First-principles data

At the DFT (r2SCAN) level, Os substituting for Mo at the unstable stacking fault for 1/2[1-11] slip on (110) in Mo (molybdenum) [Im-3m] shows a net atomic charge of Os from Bader analysis, site nearest the fault plane of -1.17 e, a d_min(Os–X) at the site nearest the fault plane, X = any neighboring atom of 2.644 Å, a Bader charge on Os in the bulk-like region far from the fault of -1.23 e, an Os nearest-neighbour distance far from the fault plane of 2.738 Å and a relaxation volume far from the fault of -1.5 Å3.